Computed values

transition-state theory on PBE0-D3(BJ) run on the gas-phase reaction GeMe3(NiPr2) → GeMe3(NHiPr) + propene (remark: not checked against measurements) finished: log10 of the high-pressure-limit unimolecular rate constant k∞ in s⁻¹ at 200 °C = -15.5, log10 of the high-pressure-limit unimolecular rate constant k∞ in s⁻¹ at 300 °C = -10.5, log10 of the high-pressure-limit unimolecular rate constant k∞ in s⁻¹ at 400 °C = -6.9
transition-state theory on ωB97M-V//PBE0-D3(BJ) run on gas-phase reaction InCl2(NHiPr) → InCl2(NH2) + propene (remark: not checked against measurements; unsure, as CCSD(T) disagrees; spin-contaminated) finished: log10 of the high-pressure-limit unimolecular rate constant k∞ in s⁻¹ at 200 °C = -19.1, log10 of the high-pressure-limit unimolecular rate constant k∞ in s⁻¹ at 300 °C = -13.4, log10 of the high-pressure-limit unimolecular rate constant k∞ in s⁻¹ at 400 °C = -9.4
transition-state theory on ωB97M(2)//PBE0-D3(BJ) run on the gas-phase reaction Ti(NMe2)3(NEt2) → Ti(NHEt)(NMe2)3 + C2H4 (remark: not checked against measurements) finished: log10 of the high-pressure-limit unimolecular rate constant k∞ in s⁻¹ at 200 °C = -17.3, log10 of the high-pressure-limit unimolecular rate constant k∞ in s⁻¹ at 300 °C = -12.0, log10 of the high-pressure-limit unimolecular rate constant k∞ in s⁻¹ at 400 °C = -8.2
transition-state theory on CCSD(T)//PBE0-D3(BJ) run on gas-phase reaction Y(NEt2)3 → YH(NEt2)2 + EtN=CHMe (remark: not checked against measurements; the saddle lies below the separated products) finished: log10 of the high-pressure-limit unimolecular rate constant k∞ in s⁻¹ at 200 °C = 0.6, log10 of the high-pressure-limit unimolecular rate constant k∞ in s⁻¹ at 300 °C = 4.2, log10 of the high-pressure-limit unimolecular rate constant k∞ in s⁻¹ at 400 °C = 6.3
transition-state theory on ωB97M(2)//PBE0-D3(BJ) run on gas-phase reaction SiHMe3 → SiMe2 + CH4 (remark: not checked against measurements) finished: log10 of the high-pressure-limit unimolecular rate constant k∞ in s⁻¹ at 200 °C = -22.0, log10 of the high-pressure-limit unimolecular rate constant k∞ in s⁻¹ at 300 °C = -15.8, log10 of the high-pressure-limit unimolecular rate constant k∞ in s⁻¹ at 400 °C = -11.4
transition-state theory on r2SCAN-D4//PBE0-D3(BJ) run on the gas-phase reaction AsH2(NiPr2) → AsH2(NHiPr) + propene (remark: not checked against measurements) finished: log10 of the high-pressure-limit unimolecular rate constant k∞ in s⁻¹ at 200 °C = -14.1, log10 of the high-pressure-limit unimolecular rate constant k∞ in s⁻¹ at 300 °C = -9.3, log10 of the high-pressure-limit unimolecular rate constant k∞ in s⁻¹ at 400 °C = -5.9
transition-state theory on PBE0-D3(BJ) run on gas-phase reaction Zr(NiPr2)(OMe)3 → ZrH(OMe)3 + iPrN=CMe2 (remark: not checked against measurements; the saddle lies below the separated products) finished: log10 of the high-pressure-limit unimolecular rate constant k∞ in s⁻¹ at 200 °C = -5.6, log10 of the high-pressure-limit unimolecular rate constant k∞ in s⁻¹ at 300 °C = -2.4, log10 of the high-pressure-limit unimolecular rate constant k∞ in s⁻¹ at 400 °C = -0.1
transition-state theory on ωB97M-V//PBE0-D3(BJ) run on gas-phase reaction Y(OEt)3 → YH(OEt)2 + MeCHO (remark: not checked against measurements; the saddle lies below the separated products) finished: log10 of the high-pressure-limit unimolecular rate constant k∞ in s⁻¹ at 200 °C = -7.4, log10 of the high-pressure-limit unimolecular rate constant k∞ in s⁻¹ at 300 °C = -2.7, log10 of the high-pressure-limit unimolecular rate constant k∞ in s⁻¹ at 400 °C = 0.6
transition-state theory on ωB97M(2)//PBE0-D3(BJ) run on gas-phase reaction PH2(NHtBu) → PH2(NH2) + Me2C=CH2 (remark: not checked against measurements) finished: log10 of the high-pressure-limit unimolecular rate constant k∞ in s⁻¹ at 200 °C = -19.3, log10 of the high-pressure-limit unimolecular rate constant k∞ in s⁻¹ at 300 °C = -13.4, log10 of the high-pressure-limit unimolecular rate constant k∞ in s⁻¹ at 400 °C = -9.3
transition-state theory on ωB97M-V//PBE0-D3(BJ) run on gas-phase reaction SiPh(OMe)3 → SiHPh(OMe)2 + HCHO (remark: not checked against measurements) finished: log10 of the high-pressure-limit unimolecular rate constant k∞ in s⁻¹ at 200 °C = -21.8, log10 of the high-pressure-limit unimolecular rate constant k∞ in s⁻¹ at 300 °C = -15.7, log10 of the high-pressure-limit unimolecular rate constant k∞ in s⁻¹ at 400 °C = -11.4
transition-state theory on ωB97M(2)//PBE0-D3(BJ) run on the gas-phase reaction AsH2(vinyl) → AsH + C2H4 (remark: not checked against measurements; the products need a change of spin) finished: log10 of the high-pressure-limit unimolecular rate constant k∞ in s⁻¹ at 200 °C = -7.6, log10 of the high-pressure-limit unimolecular rate constant k∞ in s⁻¹ at 300 °C = -3.9, log10 of the high-pressure-limit unimolecular rate constant k∞ in s⁻¹ at 400 °C = -1.3
transition-state theory on ωB97M(2)//PBE0-D3(BJ) run on the gas-phase reaction SnCl3(NHtBu) → SnCl3(NH2) + Me2C=CH2 (remark: not checked against measurements) finished: log10 of the high-pressure-limit unimolecular rate constant k∞ in s⁻¹ at 200 °C = -16.3, log10 of the high-pressure-limit unimolecular rate constant k∞ in s⁻¹ at 300 °C = -11.0, log10 of the high-pressure-limit unimolecular rate constant k∞ in s⁻¹ at 400 °C = -7.2
transition-state theory on PBE0-D3(BJ) run on gas-phase reaction SbH2(iBu) → SbH3 + Me2C=CH2 (remark: not checked against measurements) finished: log10 of the high-pressure-limit unimolecular rate constant k∞ in s⁻¹ at 200 °C = -12.1, log10 of the high-pressure-limit unimolecular rate constant k∞ in s⁻¹ at 300 °C = -7.6, log10 of the high-pressure-limit unimolecular rate constant k∞ in s⁻¹ at 400 °C = -4.4
transition-state theory on ωB97M(2)//PBE0-D3(BJ) run on gas-phase reaction Sn(NEtMe)2 → Sn(NHMe)(NEtMe) + C2H4 (remark: not checked against measurements) finished: log10 of the high-pressure-limit unimolecular rate constant k∞ in s⁻¹ at 200 °C = -16.4, log10 of the high-pressure-limit unimolecular rate constant k∞ in s⁻¹ at 300 °C = -11.2, log10 of the high-pressure-limit unimolecular rate constant k∞ in s⁻¹ at 400 °C = -7.4
transition-state theory on PBE0-D3(BJ) run on the gas-phase reaction Ge2H6 → GeH(GeH3) + H2 (remark: not checked against measurements) finished: log10 of the high-pressure-limit unimolecular rate constant k∞ in s⁻¹ at 200 °C = -5.8, log10 of the high-pressure-limit unimolecular rate constant k∞ in s⁻¹ at 300 °C = -2.3, log10 of the high-pressure-limit unimolecular rate constant k∞ in s⁻¹ at 400 °C = 0.2
transition-state theory on CCSD(T)//PBE0-D3(BJ) run on gas-phase reaction In(NHtBu)3 → In(NH2)(NHtBu)2 + Me2C=CH2 (remark: not checked against measurements) finished: log10 of the high-pressure-limit unimolecular rate constant k∞ in s⁻¹ at 200 °C = -16.3, log10 of the high-pressure-limit unimolecular rate constant k∞ in s⁻¹ at 300 °C = -11.2, log10 of the high-pressure-limit unimolecular rate constant k∞ in s⁻¹ at 400 °C = -7.6